r²SCAN+rVV10 gives SiBiP [Pc, No. 7] a colour CIELAB (L*) of 66, a colour CIELAB (a*) of -1, a colour CIELAB (b*) of -7 and a colour CIELAB (C*) of 7.
r²SCAN shifted to the HSE06 gap gives the strontium osmium oxide Sr2OsO6 [P2_1/c, No. 14] a refractive index at long wavelengths of 2.31, an electronic permittivity of 5.35, a refractive index at 589 nm of 2.57, a birefringence at long wavelengths of 0.035, a birefringence at 589 nm of 0.045 and an onset of direct absorption at 1 per μm of 2.66 eV.
r²SCAN gives the titanium telluride Ti2Te [Cmcm, No. 63] an electrons per atom (filled shells, Ti 3d) of 3.1, a band centre from the Fermi level (filled shells, Ti 3d) of -1.48 eV, an electrons per atom (filled shells, Te 5s) of 1.7, a band centre from the Fermi level (filled shells, Te 5s) of -13.20 eV, an electrons per atom (filled shells, Te 5p) of 4.3 and a band centre from the Fermi level (filled shells, Te 5p) of -5.14 eV.
r²SCAN shifted to the HSE06 gap gives GdDyCu2O2Se2 [P4mm, No. 99] a refractive index at long wavelengths of 2.61, an electronic permittivity of 6.80, a refractive index at 589 nm of 2.80, a birefringence at long wavelengths of 0.083, a birefringence at 589 nm of 0.135 and an onset of direct absorption at 1 per μm of 2.47 eV.
r²SCAN predicts that Co2SbTe [P-6m2, No. 187] has a nearest neighbours (Co–Co) of 2.45 Å, a nearest neighbours (Co–Sb) of 2.66 Å and a nearest neighbours (Co–Te) of 2.69 Å.
r²SCAN gives Co3Ga7 intermetallic [Im-3m, No. 229] a field gradient Vzz (Co) of 1.88 ×10²¹ V/m², a field gradient's asymmetry (Co) of 0.00, a quadrupole coupling size (Co) of 19.1 MHz and a highest NQR line (Co) of 4.10 MHz.
r²SCAN predicts that MnCuAu intermetallic [I4mm, No. 107] has an absorption of a small sphere in water (400 to 700 nm) of 22 μm²/μm³ and an absorption of a small sphere in water (700 to 1350 nm) of 7.8 μm²/μm³.
r²SCAN predicts that Zr3Au4Al2 [C2/m] has a net moment of 0.0 μB per atom.
r²SCAN predicts that the neodymium bismuth oxide NdBiO4 [P2/c, No. 13] has a mean Bader basin volume (Nd) of 15.9 Å³, a mean Bader basin volume (Bi) of 13.6 Å³ and a mean Bader basin volume (O) of 14.0 Å³.
r²SCAN predicts that the copper nickel sulfide Cu3NiS4 [I-42m, No. 121] has a bulk modulus of 88 GPa.
r²SCAN gives Pd4Cu5 intermetallic [I4/mmm, No. 139] a plasma frequency of 5.95 eV, a rms Fermi velocity of 6.15 ×10⁵ m/s, a resistivity times mean free path of 9.81 ×10⁻¹⁶ Ω m², a lowest plasma frequency of 5.85 eV, a highest plasma frequency of 6.15 eV and a resistivity times mean free path along best axis of 9.75 ×10⁻¹⁶ Ω m².
r²SCAN predicts that EuPdGa3 intermetallic [Cmcm, No. 63] has a largest spin moment within a sphere of 6.76 μB.